Formula	Case	Theory	Remark	Areal density of N-Al bonds from electrode to oxide [per nm²]	Mean length of N-Al bonds from electrode to oxide [Å]	Areal density of Ti-O bonds from electrode to oxide [per nm²]	Mean length of Ti-O bonds from electrode to oxide [Å]
TiN(001)/a-Al2O3/TiN(001) stack with 5.2 additional O atoms per nm²	interface #2	DFT-r2SCAN	one small model of the interface	1.7	2.11	11.2	1.82